With DD-PBE0 on HSE06 geometries, we obtain for Sr_Hf-H_i in HfO2 (space group Pca2_1) (charge 0, spin 1/2, about C1 symmetry, nucleus: Hf with 7 O at 2.01 to 2.27 Å, 3.99 Å from the atom with the most spin) (remark: this charge is never the stable one; the electron may be partly the host's own; the isotropic part lacks core polarization) an isotropic hyperfine coupling constant of ¹⁷⁷Hf of 19.8 MHz and a ¹⁷⁷Hf dipolar HFC A_dip (A∥ = A_iso + 2A_dip) of 4.90 MHz.